According to PW91, a rhombohedral AlLaO3(11-20) slab (10.7 Å thick film) has a conduction band minimum below the vacuum level of 2.46 eV.
According to PBE+D3, substitutional Cd on the Ga site (CdGa) in Al3GaO6 (R-3, No. 148) (site fraction 1/4) (remark: doubtful: it includes the strain energy of another functional's geometry) has an energy of substitution of 4.31 eV.
According to LDA, substitutional Ga on the Si site (GaSi) in GeSiN2O (Cm, No. 8) (site fraction 1/6) (remark: doubtful: it includes the strain energy of another functional's geometry) has an energy of substitution of 4.30 eV.
At the r2SCAN level, a neutral Ta vacancy (VTa) in TaTiSi4 (F222, No. 22) (cell size N_atoms = 36) shows an average displacement of first-nearest-neighbor atoms away from the defect site of -0.071 Å and a maximum host-atom displacement of 0.203 Å.
According to r2SCAN, Pb3Sn9O16 (C222, No. 21) has an incompressibility of 55 GPa.
At the PBE level, Sc4AlN5 (Immm) (remark: doubtful: the gap is so narrow that the bands may be inverted) shows an electron band mass of 0.26 m_0.
At the PBEsol level, a neutral Si vacancy (VSi) (site 2 of 6) in Si6Ge5Sn (P3m1, No. 156) (36-atom supercell, referenced to the pure elements) (remark: doubtful: it includes the strain energy of another functional's geometry) shows a formation enthalpy of -0.55 eV.
According to LDA, the (100) surface of SrAg2AlSb (I4mm) (4.4 Å film) (remark: doubtful) has a density of electronic states g(E) within roughly 0.2 eV on either side of the Fermi level of 0.347 states/eV per atom.